* short-circuited Ru(0001)/Pca2_1-Hf0.5Zr0.5O2(111)/Ru(0001) heterostructure, 6 cation planes thick, ordered alloy, hcp Ru strained to fit the film, abrupt single-domain model, polarization counted from cubic fluorite, with V in place of all the outermost cations and 1/2 O added for each outermost cation at its top interface, polarized toward the top interface, at the interface that the polarization points away from: r²SCAN+rVV10 (remark: not checked against measurements; the film became distorted at an interface) areal density of contacts from the film's Hf to the electrode's Ru 15.5 per nm², shortest length of contacts from the film's Hf to the electrode's Ru 3.01 Å, mean length of contacts from the film's Hf to the electrode's Ru 3.43 Å